We ran HSE06 on glassy Ge$_{0.115}$Sb$_{0.24}$Se$_{0.232}$S$_{0.413}$ (remark: a learned potential made the glass) and found that its calculated E$_{gap}$ (excl. tail states) is 2.38 eV. We ran r2SCAN on glassy Zn$_{0.68}$Ge$_{0.26}$In$_{0.06}$O$_{1.29}$ (remark: a learned potential made the glass) and found that its static relative permittivity is 11.6. We ran r2SCAN on glassy HfLuO$_{x}$N$_{y}$ (Hf:Lu = 56:44, O:N = 50:50) (remark: a learned potential made the glass) and found that its static relative permittivity is 21.6. We ran r2SCAN with HSE06's shift on glassy Zr$_{0.37}$La$_{0.36}$Hf$_{0.27}$O$_{1.82}$ (remark: a learned potential made the glass) and found that its calculated optical gap E$_{opt}$ from Tauc extrapolation is 5.27 eV and its real part of the refractive index at 633 nm is 2.111. We ran r2SCAN on glassy Si$_{0.5}$Ca$_{0.29}$B$_{0.21}$O$_{1.605}$ (remark: a learned potential made the glass) and found that its static relative permittivity is 6.25. We ran r2SCAN with HSE06's shift on amorphous Sb40S38Te22 (remark: a learned potential made the glass) and found that its real part of the refractive index at 1550 nm is 3.553. When a-Ni–W–P (60 at.% Ni, 20 at.% W and 20 at.% P) is calculated with r2SCAN (remark: a learned potential made the glass), the mass density is 10.93 g/cc, the average atomic coordination is 11.8, the bond length (mean) is 2.543 Å and the formation energy per atom is -0.168 eV per atom. When glassy H-B-N-C (20 at.% B, 18 at.% N and 12 at.% C, balance H, 2.376 g/cm3) is calculated with r2SCAN+rVV10 (remark: a learned potential made the glass), the Young's modulus E is 290 GPa, the average atomic coordination is 3.91, the bond length (mean) is 1.533 Å, the formation energy per atom is -0.135 eV per atom and the scalar pressure is 39 GPa. We ran r2SCAN+rVV10 on glassy ZrLaO$_{x}$N$_{y}$ (Zr:La = 85:15, O:N = 80:20) (remark: a learned potential made the glass) and found that its mass density is 5.607 g/cc, its Young's modulus E is 130 GPa, its cation coordination number (mean) is 6.26, its bond length (mean) is 2.203 Å and its formation energy per atom is -3.24 eV per atom. When glassy SiYBO$_{x}$N$_{y}$ (Si:Y:B = 45:35:20, O:N = 50:50) is calculated with r2SCAN (remark: a learned potential made the glass), the static relative permittivity is 11.9. When amorphous Si86B14 oxide is calculated with r2SCAN with HSE06's shift (remark: a learned potential made the glass), the calculated optical gap E$_{opt}$ from Tauc extrapolation is 8.40 eV and the real part of the refractive index at 633 nm is 1.460. We ran r2SCAN with HSE06's shift on amorphous B35C30N18Si17 at 3.053 g/cm³ (remark: a learned potential made the glass; this method failed a lab check: refractive index) and found that its real part of the refractive index at 633 nm is 2.833.